Computed values

AsSbSe2Te, two-dimensional crystal, two monolayers in the same orientation, selenium above selenium / PBE+D3(BJ) (remark: doubtful) / ionization potential 5.31 eV
ordered GaTe0.5Se0.5, two-dimensional crystal, two monolayers stacked with a 180° twist, tellurium above gallium / DFT (LDA) / binding energy of the two layers 0.183 J/m²
ordered Sn0.25Ge0.75S0.5Te0.25Se0.25 (Pm), 1/1 superlattice / rev-vdW-DF2 / density 5.120 g/cm³ / mean distance to the nearest neighbour 2.531 Å / lattice constant a 4.406 Å / lattice constant b 3.962 Å / lattice constant c 11.28 Å / β of the conventional cell 90.06 °
ordered Cd0.5Hg0.5S (P3m1), 3/3 superlattice / CHGNet 0.3.0 (machine-learned potential) / volume 26.6 Å³/atom
HfZrCr2C2N2 (P3m1), 1 + 1 superlattice / DFT-r2SCAN (remark: not the ground state) / magnetic moment 0.58 μB/atom
Ti2AlSb (Pmmm) / PET-OMat-S (machine-learned potential) / bulk modulus 104 GPa
ScGaS3, two-dimensional crystal, parallel bilayer, S-on-Ga stacking / PBE+D3(BJ) (remark: doubtful: the k-mesh, or the interpolation on it, may be too coarse) / work function 3.60 eV
HfSnCl8 (P2), 1/1 superlattice / r²SCAN+D3(BJ) / mean distance from Sn to its 6 nearest neighbours 2.475 Å / mean distance from Hf to its 6 nearest neighbours 2.471 Å
Cr2S2Se, two-dimensional crystal, bilayer, parallel stacking, S above subsurface S / PBE+D3(BJ) (remark: doubtful: the reference from which the result counts may be unsound) / binding energy of the two layers 0.678 J/m²
TaTiRu2Rh2Co2 (Pmmm), 1/1 superlattice / DFT-PBEsol / density of states within about 0.4 eV of the Fermi level 1.046 states/eV per atom
MoS2, sheet, two layers, turned 180°, S over a hollow / DFT (LDA) / electron affinity 4.39 eV
In2O3 (P-3m1) / GW (G0W0 from PBE) / calculated band gap 1.40 eV [measured: In2O3 (Ia-3): band gap 2.7 eV (300 K, indirect)]